the reaction AlH(CH3)2* → AlH(CH3)* + CH3* on Al-terminated θ-CuAl2(001) precovered with 2.2 hfac per nm², 1.83 nm² cell, hfac: hexafluoroacetylacetonate
functional: harmonic transition-state theory on r2SCAN+rVV10//rev-vdW-DF2
remark: the same calculation in rev-vdW-DF2 missed its lab check on clean surfaces' barriers; the layer rearranges into a lower form than its reference; counts from the reactant's rearranged layer; the search may have missed a lower arrangement of the layer
log10 of the forward rate coefficient in s⁻¹ at 200 °C: 9.2
log10 of the forward rate coefficient in s⁻¹ at 300 °C: 9.9
log10 of the forward rate coefficient in s⁻¹ at 400 °C: 10.3

reaction MoH2Cp2* → MoHCp2* + H* on Si-terminated Mo5Si3(110)
functional: rev-vdW-DF2
remark: this method puts whole depositions too far uphill
surface reaction energy ΔE, each adsorbate in its own cell: -0.84 eV

Pt(111)/w-Al0.67Sc0.33N(0001)/Pt(111) capacitor in short circuit, 8 cation planes thick, ordered alloy with zigzag chains of the rarer cation, fcc Pt strained to fit the film, abrupt single-domain model, with Al in place of the metal of the electrode's first plane at its top interface, polarized away from the top interface
functional: RPBE on r2SCAN+rVV10 geometries
remark: not checked against measurements; an electrode reconstructed
top-interface electron Schottky barrier shift with respect to the unmodified interface: 0.26 eV

O3 adsorbate on the Rh(111) slab with a pre-existing adlayer of 1.9 Cp rings/nm², 1.57 nm² cell
functional: rev-vdW-DF2
remark: includes a transfer of charge that depends on the cell, and is probably overstated; an adsorbed state may be short-lived; only a state on top of the layer, and a chemisorbed one may have been missed; it may split as it lands
r_max(O–O), adsorbate-internal bonds: 1.34 Å

amorphous oxide with a metal composition of In:Ga:Zn = 2:3:1, In atom (bonded to 6 O; 2.87 Å from the defect) at interstitial H (charge +1; as a hydroxyl; nearest metals Ga at 2.5 Å, In at 2.6 Å, Ga at 2.7 Å, In at 2.9 Å and Ga at 2.9 Å)
functional: r²SCAN
remark: not checked against measurements; a learned potential made the glass; without the cell's charged background, about 0.2 eV higher per unit of positive charge; with the core hole its sign may differ
In 1s binding energy shift in the initial-state approximation, relative to the In mean in the pristine film: 0.06 eV
initial-state contribution to the In 1s binding energy shift, referenced to the same atom with no defect present: -0.05 eV

OH-terminated α-cristobalite SiO2(101) bearing 4.9 single Si–OH groups per square nanometer, N atom (in C7H17HfN2O2; bonded to 2 C and Hf; one of 2 alike) of the adsorbed product of the step O-Hf(NEtMe)3* + HCOOH → O-Hf(NEtMe)2(O2CH)* + HNEtMe (earlier: Hf(NEtMe)4 binds at O-H and loses NEtMe as HNEtMe), coverage 0.61 per nm²
functional: r2SCAN ΔSCF on r2SCAN+rVV10 geometries
remark: not checked against measurements; the product may have lower forms
nitrogen 1s core-level shift (CLS) from the N site with 2 C and one Hf as nearest neighbours in an isolated Hf(NEtMe)4 molecule: 0.54 eV
initial-state N 1s binding energy shift with respect to N bound to 2 C and Hf in gaseous TEMAH: 1.05 eV
final-state component of ΔBE(N 1s) vs. N bound to 2 C and Hf in Hf(NEtMe)4(g): -0.51 eV

zinc-blende CdTe, defect pair of In replacing Cd and P replacing Te, charge 0
functional: r²SCAN
remark: such values missed their lab check, which had only other elements
mean initial-state Cd 3d binding energy shift of 3 atoms at 3.2 Å from the defect centre, relative to the pristine crystal: -0.18 eV
mean initial-state Te 3d binding energy shift of 3 atoms at 3.6 Å from the defect centre, relative to the pristine crystal: 0.24 eV
mean initial-state Te 3d binding energy shift of 5 atoms at 4.8 Å from the defect centre, relative to the pristine crystal: -0.06 eV
mean initial-state Te 3d binding energy shift of 3 atoms at 5.6 Å from the defect centre, relative to the pristine crystal: -0.08 eV
mean initial-state Cd 3d binding energy shift of 2 atoms at 6.0 Å from the defect centre, relative to the pristine crystal: 0.10 eV

alpha-Al2O3, Nb replacing Al, charge +1, spin 1/2, about C1 symmetry, nucleus: Al with 6 O at 1.85 to 1.98 Å, 3.59 Å from the atom with the most spin
functional: PBEsol on HSE06 geometries
remark: the isotropic part lacks core polarization
a_iso(²⁷Al): 17.0 MHz
b(²⁷Al) = (A∥ − A_iso)/2: 1.11 MHz

InGaZnO4 [No. 10], defect pair of N replacing O and W replacing In, Ga and Zn ordered in rows, charge +1, spin 1/2, on the In site with 6 O at a mean 2.19 Å and the O site with 1 Ga and 3 In at a mean 2.15 Å, about Cs symmetry, nucleus: W with 1 N at 1.80 Å and 5 O at 2.02 to 2.33 Å, part of the defect and with the most spin
functional: PBEsol on HSE06 geometries
remark: transition-metal guests' couplings missed their lab check; sensitive to the k-mesh; much of the isotropic part may be the PAW potential's error; the PAW potential made test molecules' isotropic parts too large; rough, as it's sensitive to the k-mesh; the orbital term is left out, and may be large; the isotropic part lacks core polarization
¹⁸³W isotropic hyperfine coupling constant: 21.3 MHz

Si on Ga's site with added H near the interface of Al2O3 on cation-terminated In0.5Ga0.5As(001), 3.7 Å into the In0.5Ga0.5As from interface 1, the upper cation-terminated (001) face of In0.5Ga0.5As against Al2O3
functional: r²SCAN
remark: one site in one model; the passivant doesn't stay bonded at the defect; includes a wider rearrangement of the stack; not checked against measurements
energy gain upon attaching an isolated hydrogen atom with the electron chemical potential at the VBM of In0.5Ga0.5As: 1.73 eV
binding energy with respect to free atomic hydrogen for a mid-gap Fermi level in In0.5Ga0.5As (positive means favourable): 1.63 eV
E_bind(H) (isolated-atom reference, exothermic positive, EF = E_CBM of In0.5Ga0.5As): 1.54 eV

Ru(CH3C(CH)CHC(CH2)CH3) adsorbed on Ru(10-15) precovered with 13.3 O per nm², 1.35 nm² cell
functional: r2SCAN+rVV10//rev-vdW-DF2
remark: the same calculation in rev-vdW-DF2 missed its lab check on clean surfaces; the layer rearranges into a higher form than its reference, and a lower one may exist; the search may have missed a lower arrangement of the layer
formation energy, ΔE_form, using solid Ru, CH4 gas and H2 gas as references: 7.57 eV

HfZrO4 [Pc], Ta on Hf's site next to Y on Zr's site, polar orthorhombic phase, Hf and Zr in alternate (001) planes, charge -1, spin 1/2, about C1 symmetry
functional: PBEsol on HSE06 geometries
spin population summed over all Hf atoms: 0.03 electrons
spin population summed over all O atoms: 0.26 electrons
spin population summed over all Ta atoms: 0.54 electrons
spin population summed over all Y atoms: 0.00 electrons
spin population summed over all Zr atoms: 0.17 electrons